Task: estimate the r2SCAN meta-GGA result for an O atom (bonded to 2 Ga and 1 Zn at 1.81 to 1.97 Å) in amorphous InGaZnO$_4$ generated with a cooling rate of 270 K/ps (pristine, quenched model 8) (remark: such values missed their lab check; a learned potential made the glass).
Answer: ¹⁷O QCC (C_Q) 5.07 MHz and electric field gradient asymmetry parameter 0.14